Calculated properties

We ran LAK on r2SCAN geometries on an H atom (of a hydroxyl; nearest O at 0.981 and 1.88 Å; its O has In at 2.08 Å (which has 4 O), In at 2.15 Å (5 O)) at an O vacancy holding two H (charge +2; as one H on metal and a hydroxyl; the missing O was bonded to 4 In; nearest metals In at 2.3 Å, In at 2.3 Å, In at 2.3 Å, In at 2.6 Å and Ga at 3.6 Å) in reduced-density amorphous InGaZnO4 (ρ = 5.53 g cm⁻³) (remark: such values missed their lab check, which had only other elements; a learned potential made the glass) and found that its ²H quadrupole coupling constant C_Q is 0.247 MHz and its quadrupolar asymmetry is 0.06.